Computed values

| Crystal | System | Functional | Remark | Result |
|---|---|---|---|---|
| CH3CHC(O)CHCHC/Rh(211) | - | RPBE//rev-vdW-DF2 | the same calculation in rev-vdW-DF2 missed its lab check | reaction energy to form it from the gases CH4, H2O and H2 7.54 eV |
| clean Si(111)-2×2 with adatoms | band of the bend of SiH bonded to four Si (2 modes per cell) at the reacting site after the step SiH3CH3(g) → SiH2CH3* + H* (at an adatom and the nearest rest atom (bare Si and bare Si)), 1.5 nm² cell | PBEsol | the product may have lower forms | mean harmonic wavenumber weighted by IR intensity 542 1/cm |
| a-InGaZnO4 (cooling rate 270 K/ps) | H atom (neighbours Zn at 1.67 Å (which has 4 O), Ga at 1.79 Å (4 O); nearest O at 2.38 and 2.45 Å) at an O vacancy holding two H (charge 0; as two H on metals; the missing O was bonded to 2 In and 2 Zn; nearest metals Zn at 1.8 Å, Zn at 2.0 Å, In at 2.2 Å, Ga at 3.4 Å and Ga at 3.5 Å) | HSE06 on r²SCAN geometries | such values missed their lab check, which had only other elements; a learned potential made the glass; includes a lasting rearrangement of the glass | ²H quadrupole coupling C_Q (eQV_zz/h) 0.074 MHz; electric-field-gradient (EFG) asymmetry η 0.11 |
| rearranged configuration of F-bearing a-HfO2 after HF adsorption at 3.3 molecules/nm² | 1.20 nm² cell | r²SCAN+rVV10 | a rebuilt layer, which a real surface needn't reach; one patch of a glass that a learned potential made | initial mean Bader charge of surface O later bonded to 1 added H -1.36 e; post-modification mean Bader charge of surface O bound to 1 added H -1.33 e; initial mean bond distance to back-bonded Hf neighbors, intact bonds, for surface O that takes up 1 added H 2.184 Å; avg. O-Hf back bond length, modified surface, intact bonds, surface O with 1 added H 2.195 Å |
| free pair of neutral chlorine and gallium atoms | lowest electronic state found, head-on collision, by centre-of-mass energy | scalar-relativistic PBE0 | not checked against measurements | r_min at 1000 eV 0.505 Å; r_min at 3000 eV 0.3344 Å |
| bare Cu(111) | ordered monolayer of the thiol C8H18S (R-SH → RS* + ½ H2, R = octyl), 3.64 molecules per nm², 1 per cell | r²SCAN+rVV10 on rev-vdW-DF2 geometries | not checked against measurements | substrate work function before coating 4.95 eV |
| single Ir adatom on a 2-ML pseudomorphic Rh film on Ir(111) | - | RPBE | not checked against measurements; functionals disagree on its spin; the added element's arrangement is assumed | lowest hopping diffusion barrier 0.313 eV |
| amorphous SiO2 with 4.1 OH/nm² | reaction O-H* + MoO2Cl2 → O-MoO2Cl* + HCl at a full inhibitor layer of hexamethyldisilazane (bound by SiMe3(NHSiMe3) + H* → SiC3H9* + SiC3H11N; 2.8 per nm²), less one molecule per cell,, 1.45 nm² cell, gas at 10 Pa | transition-state theory on r²SCAN+rVV10 | not checked against measurements; one patch of a glass that a learned potential made; the slab has a lower form; with estimated vibrations | 400 °C desorption rate constant of the gaseous product, as log10(k/s⁻¹) 12.0; log10 of the fraction of impinging molecules that react at 400 °C -5.9 |